Simulation summary

[ωB97X-D3(BJ)] gaseous Ir(PF3), name: (trifluorophosphine)iridium: ZPE = 0.288 eV, harmonic frequency of the softest vibrational mode = 146 cm⁻¹, highest normal-mode frequency (harmonic) = 931 cm⁻¹